Simulation summary

According to HSE06 on r²SCAN geometries, a Zn atom (bonded to 3 O; to 4 O without the defect; 3.09 Å from the defect) at an O vacancy (charge +2; the missing O was bonded to 1 In, 1 Ga and 1 Zn; nearest metals In at 1.8 Å, Zn at 2.1 Å, Ga at 2.5 Å, Zn at 2.8 Å and Zn at 3.1 Å) in amorphous InGaZnO4 with a low mass density of 5.24 g cm⁻³ (remark: such values missed their lab check; a learned potential made the glass; includes a lasting rearrangement of the glass) has a ⁶⁷Zn quadrupolar coupling constant C_Q of 48.3 MHz.